Simulation summary

indium gallium oxide (amorphous, 1 In per 5 Ga), Ga atom (bonded to 4 O; 3.90 Å from the defect) at interstitial H (charge -1; as a hydroxyl; nearest metals Ga at 2.6 Å, Ga at 2.6 Å, Ga at 2.8 Å, Ga at 2.8 Å and In at 3.0 Å)
functional: r²SCAN
remark: not checked against measurements; a learned potential made the glass; the structure isn't a minimum in HSE06; metals trap two of the electrons, and in HSE06 such forms are almost never as stable as charge +1; includes a lasting rearrangement of the glass; without the cell's charged background, about 0.2 eV higher per unit of positive charge; with the core hole its sign may differ
Ga 1s binding energy shift without final-state effects, relative to the Ga average in the defect-free film: 0.16 eV
Ga 1s BE shift (initial state only, same atom, defective minus pristine): 0.02 eV

indium gallium oxide (amorphous, 1 In per 2 Ga), Ga atom (neighbours O at 1.80, 1.81, 1.83 and 1.93 Å; nearest metal Ga at 2.82 Å; 2.68 Å from the defect) at an O vacancy (charge +2; the missing O was bonded to 2 Ga; nearest metals Ga at 1.9 Å, Ga at 2.7 Å, Ga at 2.8 Å, In at 2.8 Å and Ga at 3.1 Å)
functional: r²SCAN
remark: not checked against measurements; a learned potential made the glass; without the cell's charged background, about 0.2 eV higher per unit of positive charge; with the core hole its sign may differ
Ga 1s binding energy shift without final-state effects, relative to the Ga average in the defect-free film: 0.01 eV
Ga 1s BE shift (initial state only, same atom, defective minus pristine): 0.30 eV

amorphous Ga-Zn oxide (Ga:Zn = 5:1), Ga atom (bonded to 4 O; 3.95 Å from the defect) at an O vacancy (charge 0; the missing O was bonded to 3 Ga; nearest metals Ga at 1.4 Å, Ga at 1.6 Å, Ga at 2.0 Å, Ga at 2.8 Å and Zn at 3.1 Å)
functional: r²SCAN
remark: not checked against measurements; a learned potential made the glass; with the core hole its sign may differ
Ga 1s binding energy shift without final-state effects, relative to the Ga average in the defect-free film: 0.09 eV
Ga 1s BE shift (initial state only, same atom, defective minus pristine): 0.17 eV